Simulation summary

| Formula | Case | Theory | Remark | Shear domain wall energy γ_DW from the Frenkel-Kontorova model [eV/nm] | Tensile domain-wall energy per unit length in the FK model [eV/nm] | FK-model width of a tensile domain boundary [nm] |
|---|---|---|---|---|---|---|
| antiparallel PtSe2 bilayer undergoing an interlayer translation from the AbC AcB to the AbC BaC registry | biaxial strain ε = -4%, site order: bottom to top, uppercase = anion | r2SCAN+rVV10 | not checked against measurements | 0.744 | 1.298 | 5.98 |
| a parallel bilayer of GaS sliding from AbbA BccB to AbbA CaaC stacking | sites lettered from the bottom, anions in capitals | rev-vdW-DF2 | not checked against measurements; sensitive to the choice of valence shells | 0.686 | 1.104 | 6.95 |
| antiparallel SnS2 bilayer undergoing an interlayer translation from the AbC AcB to the AbC BaC registry | biaxial strain ε = +4%, site order: bottom to top, uppercase = anion | LDA | not checked against measurements | 0.868 | 1.361 | 3.95 |
| parallel InSe bilayer along the AbbA BccB → AbbA CaaC sliding path | biaxial strain ε = +2%, site order: bottom to top, uppercase = anion | LDA | not checked against measurements | 0.729 | 1.185 | 4.92 |
| stack of two identically oriented WSe2 monolayers gliding from the AbA BcB to the AbA CaC arrangement | P = 4 GPa along the layer normal, ABC notation starting at the bottom, uppercase for anion sites | rev-vdW-DF2 | not checked against measurements; sensitive to the choice of valence shells | 1.508 | 2.357 | 3.99 |
| antiparallel HfSe2 bilayer undergoing an interlayer translation from the AbC AcB to the AbC BaC registry | P = 4 GPa along the layer normal, ABC notation starting at the bottom, uppercase for anion sites | rev-vdW-DF2 | not checked against measurements; sensitive to the choice of valence shells | 1.076 | 1.684 | 4.14 |
| stack of two identically oriented MoSe2 monolayers gliding from the AbA BcB to the AbA CaC arrangement | biaxial strain ε = -1%, site order: bottom to top, uppercase = anion | LDA | not checked against measurements | 1.062 | 1.683 | 5.78 |
| antiparallel SnSe2 bilayer undergoing an interlayer translation from the AbC AcB to the AbC BaC registry | P = 2 GPa along the layer normal, ABC notation starting at the bottom, uppercase for anion sites | optB86b-vdW | not checked against measurements; sensitive to the choice of valence shells | 1.097 | 1.777 | 3.52 |
| antiparallel HfS2 bilayer undergoing an interlayer translation from the AbC AcB to the AbC BaC registry | P = 8 GPa along the layer normal, ABC notation starting at the bottom, uppercase for anion sites | optB86b-vdW | not checked against measurements; sensitive to the choice of valence shells | 1.407 | 2.190 | 3.46 |
| stack of two identically oriented WS2 monolayers gliding from the AbA BcB to the AbA CaC arrangement | P = 0.5 GPa along the layer normal, ABC notation starting at the bottom, uppercase for anion sites | r2SCAN+rVV10 | not checked against measurements | 1.047 | 1.679 | 6.62 |
| parallel bilayer of WSi2N4 sliding from AbBcBbA BcCaCcB to AbBcBbA CaAbAaC stacking | stacking listed bottom to top, anions in uppercase | r2SCAN+rVV10 | not checked against measurements | 1.699 | 2.832 | 12.24 |